DFT results

PBEsol+DMFT gives Nb-site Zr in 1T-NbSe2 (Zr doping level: 11.1%) a largest lasting moment of a d shell in the paramagnet of 0.187 μB and a largest instantaneous moment of a d shell of 1.715 μB. PBEsol+DMFT predicts that a neutral Mn vacancy defect in tetragonal MnRb2F5 [P4/mmm] (32 atoms per supercell) has a largest lasting moment of a d shell in the paramagnet of 3.923 μB and a largest instantaneous moment of a d shell of 3.995 μB. PBEsol+DMFT predicts that Sb substituting for Cr in CrAl3 [I4/mmm] (1 in 8) has a largest lasting moment of a d shell in the paramagnet of 2.144 μB and a largest instantaneous moment of a d shell of 2.784 μB. PBEsol+DMFT predicts that orthorhombic CoAl2Nb [Fmmm] has a largest lasting moment of a d shell in the paramagnet of 0.571 μB, a largest instantaneous moment of a d shell of 1.767 μB and a mass enhancement of the quasiparticles of 1.533. PBEsol+DMFT gives Ge substituting for In in InNbO4 [Pnc2] (1 in 4) a largest lasting moment of a d shell in the paramagnet of 0.182 μB and a largest instantaneous moment of a d shell of 1.369 μB. PBEsol+DMFT predicts that Gd6FeBi2 [P-62m] has a largest lasting moment of a d shell in the paramagnet of 0.625 μB and a largest instantaneous moment of a d shell of 1.970 μB. PBEsol+DMFT gives a neutral Fe vacancy defect in cubic Ir2FeMg [Fm-3m] (32 atoms per supercell) a largest lasting moment of a d shell in the paramagnet of 2.838 μB and a largest instantaneous moment of a d shell of 3.006 μB. PBEsol+DMFT predicts that a neutral vanadium-on-Al antisite in tetragonal AlCoV2 [I4/mmm] (32 atoms per supercell) has a largest lasting moment of a d shell in the paramagnet of 0.317 μB and a largest instantaneous moment of a d shell of 1.906 μB.